DFT results

Q: What does r2SCAN meta-GGA give for rhodium aluminum boride (Rh3Al2B2) in No. 65?
A: The net moment is 0.00 μB per atom.

Task: estimate the a fit to the RPA's screening (on r2SCAN's bands) result for Sb2Te2S in No. 62.
Answer: inverse range of the screening 1.18 Å⁻¹

Task: estimate the r2SCAN+U result for calcium manganese titanium oxide (Ca2MnTiO6) in No. 14.
Answer: shear modulus 113 GPa and Young's modulus 284 GPa

Task: estimate the r2SCAN+rVV10 result for Mg3P2 in P42/nmc.
Answer: lattice thermal conductivity along a at 300 K by the Boltzmann equation in r2SCAN 5.08 W/(m K), lattice thermal conductivity along b at 300 K by the Boltzmann equation in r2SCAN 5.08 W/(m K), lattice thermal conductivity along c at 300 K by the Boltzmann equation in r2SCAN 4.81 W/(m K), free path beyond which half of the heat is carried at 300 K by the Boltzmann equation in r2SCAN 64.2 nm, mean lattice thermal conductivity with one isotope of each element at 300 K by the Boltzmann equation in r2SCAN 5.04 W/(m K) and share of the heat-carrying phonons' scattering that is by four-phonon collisions at 300 K by the Boltzmann equation in r2SCAN 4.8 %

Task: estimate the r2SCAN+rVV10 result for BaCdAsH in P4/nmm.
Answer: largest acousto-optic figure of merit for longitudinal sound 120.99 10⁻¹⁵ s³/kg, largest Brillouin figure n⁷p²/ρv 759 10⁻⁹ m² s/kg, change of the mean refractive index with pressure 22.05 10⁻³ per GPa and largest stress-optic coefficient 23.64 per TPa

Task: estimate the HSE06 hybrid DFT result for orthorhombic NaTaO3 in Pnma.
Answer: calculated band gap 4.21 eV
As measured, it has a band gap of 4.0 eV (orthorhombic perovskite).

Q: What does r2SCAN meta-GGA give for a (112)-oriented surface of tantalum germanide (Ta5Ge3) in No. 140?
A: The surface energy is 2.11 J/m².

Q: What does r2SCAN+rVV10 give for the (201) Sc4Sb3S surface in No. 65?
A: The work function is 3.91 eV.

Q: What does DFT (PBEsol) give for a (013)-oriented surface of Ag3Au2Sn intermetallic in No. 70?
A: The work function is 4.74 eV.

Task: estimate the HSE06 hybrid DFT result for rubidium magnesium chloride (Rb6MgCl8) in No. 225.
Answer: calculated least direct gap 5.91 eV

Task: estimate the r2SCAN meta-GGA result for zinc beryllium sulfide (ZnBeS2) in No. 160.
Answer: density 3.39 g/cm³, energy above competing phases 51 meV/atom and cohesive energy 3.85 eV/atom

Q: What does r2SCAN meta-GGA give for the (100) surface of SrPd8Cu4 in I4/mmm?
A: The surface energy is 1.43 J/m².

Task: estimate the r2SCAN+rVV10 result for TiSCl in No. 59.
Answer: spin polarisation of the current, negative for the minority spin 0.00 %, root-mean-square Fermi velocity 2.55 10⁵ m/s, lowest plasma frequency of any direction 0.25 eV, resistivity times mean free path 46.1 10⁻¹⁶ Ω m², resistivity times mean free path, along the best axis 18.3 10⁻¹⁶ Ω m² and plasma frequency along a 2.76 eV

Q: What does r2SCAN meta-GGA give for strontium dysprosium oxide (SrDy2O4) in No. 62?
A: The density is 7.76 g/cm³ and the energy above competing phases is -9 meV/atom.

Q: What does r2SCAN+rVV10 give for the (111) spinel MgLu2Se4 surface?
A: The surface energy is 0.87 J/m².

Task: estimate the r2SCAN+rVV10 result for the (001) PbBa3Cl4F4 surface in No. 99.
Answer: surface energy 0.33 J/m²

Q: What does HSEsol give for stannite Cu2ZnSiTe4 in I-42m?
A: The calculated band gap is 1.08 eV.
When Cu2ZnSiTe4 (I-42m) is measured, the band gap is 1.47 eV (tetragonal).

Q: What does r2SCAN meta-GGA give for TiPtSi in Pnma?
A: The energy of formation is -1.07 eV per atom.

Task: estimate the r2SCAN meta-GGA result for YHf3N4 in C2/m.
Answer: shear modulus 170 GPa and Young's modulus 415 GPa

Task: estimate the r2SCAN+rVV10 result for SnHg2SiAs4 in No. 82.
Answer: energy of formation -0.04 eV per atom

Task: estimate the HSE06 hybrid DFT result for cesium erbium cadmium telluride (CsErCdTe3) in No. 63 (temperature: 300).
Answer: lattice thermal conductivity along c at 300 K by the Boltzmann equation in HSE06 0.61 W/(m K)

Q: What does r2SCAN+rVV10 give for the (213) surface of CaLa2Se4 in I-42d?
A: The surface energy is 0.81 J/m².

Q: What does r2SCAN meta-GGA give for zirconium aluminum carbide (Zr3AlC) in No. 63?
A: The mean ε2 of the transitions between bands from 800 to 2500 nm is 18.5, the mean absorption of a small sphere in water from 700 to 1350 nm is 6.7 μm² per μm³ and the mean absorption of a small sphere in water from 400 to 700 nm is 15.4 μm² per μm³.

Q: What does r2SCAN0 give for B-type Dy2O3?
A: The static permittivity is 19.6.
When Dy2O3 (cubic, Ia-3) is measured, the static permittivity is 13.1 (bulk value).

Q: What does Boltzmann equation in r2SCAN, with Sb's mass set to 31 give for Ca2Sr2Sb2O in No. 139 (temperature: 300, mass of: Sb, mass: 31.0)?
A: The mean lattice thermal conductivity at 300 K by the Boltzmann equation in r2SCAN, with one element's mass changed is 3.68 W/(m K), the lattice thermal conductivity in its best direction at 300 K by the Boltzmann equation in r2SCAN, with one element's mass changed is 4.29 W/(m K), the lattice thermal conductivity in its worst direction at 300 K by the Boltzmann equation in r2SCAN, with one element's mass changed is 2.47 W/(m K), the ratio of the best direction's lattice thermal conductivity to the worst's at 300 K by the Boltzmann equation in r2SCAN, with one element's mass changed is 1.73, the mean lattice thermal conductivity with one isotope of each element at 300 K by the Boltzmann equation in r2SCAN, with one element's mass changed is 3.70 W/(m K) and the mean width of the phonons, as a share of their frequency, at 300 K by the Boltzmann equation in r2SCAN, with one element's mass changed is 3.09 %.

Task: estimate the r2SCANh result for ZrSi2O6 in C2/c.
Answer: static permittivity 7.2

Task: estimate the r2SCAN+U result for the (10-14) surface of ilmenite-type MgGeO3 in R-3.
Answer: surface energy 1.39 J/m²

Q: What does HSE06 hybrid DFT give for Y4Zr3O12 in P1?
A: The energy of formation is -3.67 eV per atom.

Task: estimate the r2SCAN meta-GGA result for lead indium oxide (PbIn2O5) in No. 62.
Answer: density 7.98 g/cm³, energy above competing phases 91 meV/atom and cohesive energy 4.15 eV/atom

Q: What does r2SCAN+rVV10, with independent particles give for Co2ZnSn intermetallic in No. 225?
A: The film's extinction coefficient k at 365 nm is 1.55 and the film's refractive index n at 365 nm is 2.69.

Q: What does DD-RSH-CAM with spin-orbit coupling give for SrC4O4 in No. 140?
A: The calculated band gap is 5.76 eV.

Task: estimate the r2SCAN, for the best-conducting or the mean polarisation result for hafnium gallium carbide (Hf2GaC) in No. 194 (remark: above a zero of ε1 at 1.33 eV that is too damped to count).
Answer: energy of the lowest plasmon for the best-conducting or the mean polarisation 16.35 eV